Computed values

r2SCAN meta-GGA run on COTe (R3m), under an applied pressure of 2 GPa finished: hole mass (harmonic mean over directions) = 1.232 m_e
DFT (PBEsol) run on Al2LuYO6 (P4/mmm) finished: formation energy = -3.23 eV per atom
v2-sregTM run on AgNi (P4/mmm) finished: reflectance at 589 nm = 54.51 %, refractive index at 589 nm = 2.338, extinction coefficient at 589 nm = 3.069, refractive index at 193 nm = 1.202, extinction coefficient at 193 nm = 1.398
DFT-LDA run on ZrVCrN3 (P3m1), (0001) plane strained biaxially by +1.5%, remaining dimensions unchanged finished: magnetic moment = 0.33 μB per atom
GAM run on OsRbBr6 (R-3m), under an applied pressure of 1 GPa finished: magnetic moment = 0.38 μB per atom
r2SCAN meta-GGA run on TiCaH5 (Imma) finished: formation energy = -0.25 eV per atom
optPBE-vdW run on BiZnPbH (P3m1) finished: density of states within about 0.2 eV of the Fermi level = 0.119 states/eV per atom
OFR2 run on Ru3WNbV (P4mm), -0.8% (001) biaxial strain finished: density of states within about 0.2 eV of the Fermi level = 0.928 states/eV per atom